Simulation summary

[r²SCAN+D3(BJ)] CdHgV2O6 [P1]: electron band mass = 0.80 m₀
[DFT-r2SCAN] Y4AsP2 [P21/m], neutral antisite As on the P sublattice (AsP), supercell size: 28 atoms: mean density of states in a window of roughly ±0.4 eV centred on EF = 0.544 states/eV per atom